Simulation summary

At the PET-MAD, by classical dynamics at 300 K level, Ti<sub>2</sub>Pd<sub>9</sub>Bi intermetallic (P4/mmm) (temperature: 1200) shows a linear thermal expansion at 300 K in dynamics under a universal potential of 16.3 10⁻⁶/K.
At the r²SCAN level, Cs<sub>3</sub>BAs<sub>2</sub> (C2/c) shows a bulk modulus of 15 GPa.
At the r2SCAN with independent particles and r2SCANh's gap, where absorption reaches 1 per μm level, Cu4Al4(TeO4)(SO4)7 (Cm) (gap: own, wavelength: 589, thickness: 500) shows a photon energy at which absorption reaches 1 per μm of 2.08 eV.
According to DD-r2SCANH with spin-orbit coupling, Ag2CdGeSe4 (I-4) has an excess of the least direct gap over the band gap by DD-r2SCANH of 0.00 eV.
At the PBEsol level, the Th<sub>5</sub>AsS<sub>4</sub>(105) surface (Immm) shows a work function of 2.5 eV.
According to r²SCAN, La as a dilute alloying solute in lanthanum yttrium silicide LaY<sub>15</sub>Si<sub>16</sub> (Cmm2) has a heat of solution of the dopant of -1.09 eV, a heat of solution of the dopant at saturation of 0.33 eV, a change of volume by one atom of the dopant of 8.7 Å³ and a binding energy of the dopant with a vacancy of 0.14 eV.
According to PBEsol, HfAu<sub>2</sub> intermetallic (I4/mmm) has a volume of 18 Å³/atom.
At the r²SCAN level, the lithium copper oxide Li<sub>2</sub>CuO<sub>2</sub> (Immm) shows a bulk modulus of 100 GPa.
At the r²SCAN level, sigma-phase Nb<sub>2</sub>Al shows a formation energy of -0.3 eV/atom.
At the r²SCAN level, the calcium manganese oxide Ca<sub>6</sub>MnO<sub>8</sub> (Fm-3m) shows a formation energy of -3.0 eV/atom.
According to r²SCAN, double perovskite Cs<sub>2</sub>LiLuCl<sub>6</sub> has a bulk modulus of 24 GPa.
According to RPBE, the (111) surface of FeCoAl2 (P4/mmm) (slab: large) has an adsorption energy of O by RPBE of -0.76 eV.
At the r²SCAN level, Cd (Fm-3m) (spin polarization neglected) shows a formation energy of 0.0 eV/atom. As measured, Cd (α) has a formation enthalpy of -0.00607 eV/atom (298 K, relative to γ-Cd).
At the r²SCAN level, the Ag<sub>2</sub>BeGeSe<sub>4</sub>(103) surface (I-4) shows a surface energy of 0.4 J/m2.
At the PBEsol level, the (211) face of YZrRu<sub>2</sub> intermetallic (P4/mmm) shows a work function of 3.5 eV.
At the r²SCAN level, Ca<sub>2</sub>AgAu<sub>2</sub> intermetallic (Immm) shows a net magnetic moment of 0.0 μB/atom.